[PBE with ACBN0's U's] TlCrS2 in R3m: average p-shell U value of the most electronegative anion from the ACBN0 functional = 3.5 eV